We ran r2SCAN on the (10-10) surface of HoCuIn (P-62m) (ending in half a plane of HoCuIn over In) and found that its surface formation energy is 1.44 J m-2.
We ran r2SCAN on tetragonal AgCu2AsS4(110) (I-42m, tetragonal) (terminated by S over 2 Cu, from the bulk band edges) and found that its electron affinity is 5.44 eV.
We ran r2SCAN+rVV10 on pyrite-type magnesium ditelluride(100) (terminated by Te over Mg) and found that its surface formation energy is 0.42 J m-2.
We ran r2SCAN on the (01-12) surface of SrCa2Ag2Al7 (R-3m) (ending in AgAl2 over Ca) and found that its work function φ is 3.60 eV.